Ga2BAs3 (P3m1)
functional: HSE03
calculated band gap: 0.59 eV

palmierite-type Ba3Nb2O8 (R-3m), -2% biaxial strain in the (10-10) plane
functional: DSH
calculated band gap: 7.63 eV

Fe2CoIr6 (P-31m), +4.5% biaxial strain in the (0001) plane, other dimensions held
functional: PBEsol+SOC
calculated band gap: 0.00 eV

NbBrCl (P3m1)
functional: r²SCAN+D3(BJ)
remark: doubtful: the cells may be in different spin or electronic states, so their differences needn't come from the stated change
calculated band gap: 0.00 eV

LiLaCoAl2 (P4/mmm)
functional: DFT-HSE06
calculated band gap: 0.00 eV

WRu3 (Pmm2)
functional: HISS+SOC
calculated band gap: 0.00 eV

Al3PBi2 (P3m1), lattice fixed to that of Al3PSb2
functional: DFT-HSE06
calculated band gap: 0.26 eV

rhombohedral barium titanate (R3m), +1.5% uniaxial strain parallel to [11-20]
functional: DFT-PBEsol
calculated band gap: 2.14 eV
measured: unstrained BaTiO3 (P4mm): band gap 3.3 eV

SrLaPSe (R3m), biaxially strained by +1.6% in the (0001) plane, cell otherwise fixed
functional: DFT-HSE06
calculated band gap: 1.70 eV

Pt2S3Te (P3m1), +3% biaxial strain in the (0001) plane, other dimensions held
functional: optB88-vdW
calculated band gap: 0.00 eV

KCl2 (I4/mmm)
functional: PBEsol+D3(BJ)
calculated band gap: 2.10 eV

ZrSn2S2Se4 (P-3m1)
functional: LDA (VWN)
remark: doubtful: the gap is so narrow that the bands may be crossed or inverted
calculated band gap: 0.11 eV

trirutile zinc tantalate, under uniaxial strain of +3% in the [001] direction, other dimensions fixed
functional: DFT-HSE06
calculated band gap: 4.38 eV
measured: unstrained ZnTa2O6 (Pbcn): band gap 4.36 eV

Tl2BaSn2Te4 (C2/m)
functional: rMGGAC
calculated band gap: 0.63 eV

potassium hexachloroplumbate (K2PbCl6) (P-3m1)
functional: DFT-HSE06
calculated band gap: 2.64 eV

BeZn3Te4 (P-4m2), +1.2% biaxial strain in the (100) plane
functional: DD-RSH-CAM+SOC
calculated band gap: 2.56 eV

Al2PSb (P3m1), ε_biax = +1% in the (0001) plane
functional: DFT-HSE06
calculated band gap: 0.87 eV

MgZrO3 (R-3c)
functional: evGW@r²SCAN
calculated band gap: 6.59 eV

BaZnCuSi (R3m)
functional: DFT-HSE06
calculated band gap: 0.00 eV

γ-germanium nitride (Fd-3m), under uniaxial strain of +2% in the [001] direction, other dimensions fixed
functional: GW (G0W0@HSE06)
calculated band gap: 3.43 eV

Cu3Au-type ScIr3
functional: DFT-r2SCAN
calculated band gap: 0.00 eV

Cu2Al2SSe3 (C2)
functional: DFT-HSE06
calculated band gap: 2.46 eV

La3ScS4 (Cmmm)
functional: DFT-HSE06
calculated band gap: 0.00 eV

Mg2Hg3Zn3Se8 (P3m1), lattice fixed to that of Mg2Hg3Zn3S8
functional: DFT-r2SCAN
calculated band gap: 0.55 eV